Calculated properties

With r²SCAN+rVV10, we obtain for initially unpassivated molybdenum (100) surface with chlorine adsorbed to an areal density of 20.2 atoms/nm² (surface unit cell of 0.79 nm²) (remark: a rebuilt layer, which a real surface needn't reach; from a provisional projection; r2SCAN+rVV10's magnetism here may be an artefact) a mean Cl-Mo ICOHP (added Cl bonded to 2 Mo) of -2.70 eV and a mean Cl-Mo bond order ICOBI (added Cl bonded to 2 Mo) of 0.44.